Task: estimate the a hydrogen-like model (on r2SCAN+rVV10's band mass) result for a hydrogen interstitial defect in MgHgSn$_{2}$As$_{4}$ (#82) (remark: a hydrogen-like estimate).
Answer: defect's deepest level, from the nearer band edge 0.00 eV and defect's donor level, below the conduction-band bottom 0.00 eV

Q: What does r2SCAN, against HSE06's band edges give for a copper interstitial defect in Ge$_{3}$SiO$_{8}$ (#65)?
A: The defect's deepest level, from the nearer band edge is 1.98 eV.